Within HSEsol, a TaNb2Mo3(010) slab [Amm2] (6.4 Å thick) is found to have a density of states within about 0.2 eV of the Fermi energy of 0.893 states/eV per atom.